Q: What does LAK give for a sheet of In2TeSe (remark: doubtful: it includes the strain energy of another functional's geometry)?
A: The formation energy per atom is -0.58 eV/atom.

Q: What does GFN1-xTB (tight binding) give for tin incorporated on the germanium sublattice (SnGe) (site 3 of 4) in Ge<sub>4</sub>Si<sub>3</sub>C in No. 156 (1 in every 16 substituted) (remark: doubtful: the cells may differ in a second way, such as a distortion that only some of them made, so their differences needn't come from the stated change)?
A: The electronic density of states near the Fermi level (within about 0.4 eV) is 0.184 states/eV per atom.

Task: estimate the LDA result for CSi<sub>3</sub> in No. 12.
Answer: electronic density of states near the Fermi level (within about 0.4 eV) 0.161 states/eV per atom

Task: estimate the HSE06@PBE result for an isolated sheet of PbMgO<sub>2</sub> in No. 99 (2-layer-thick film) (remark: doubtful).
Answer: ionization potential (IP) 5.45 eV

Task: estimate the RPBE result for Ge<sub>4</sub>Te<sub>3</sub>S in No. 221 (remark: doubtful: the cell and its end members may not have kept one structure).
Answer: E<sub>mix</sub> (ref. GeS and GeTe, both Fm-3m) 63.95 meV atom⁻¹

Q: What does GGA-PBE give for the (110) surface of CrB4 in Immm (9.6 Å film) (remark: doubtful)?
A: The work function φ is 5.21 eV.

Q: What does GGA-PBEsol give for an isolated sheet of SnGeBiSb<sub>3</sub>Se<sub>8</sub> (remark: doubtful)?
A: The work function φ is 5.46 eV.

When Te (P3121) is measured, the bulk modulus is 23 GPa (measurement temperature between 1 and 300 K).
Task: estimate the LDA result for Te in No. 5.
Answer: bulk modulus B 39 GPa